Simulation summary

Q: What does LDA give for TiSnSe4 [P2/m] (remark: doubtful: it includes the strain energy of another functional's geometry)?
A: The formation energy per atom is -0.63 eV atom⁻¹.

Task: estimate the GGA-PBEsol result for Ti3ZrS4Se4 [P3m1] (remark: doubtful: it includes the strain energy of another functional's geometry).
Answer: formation energy per atom -1.27 eV atom⁻¹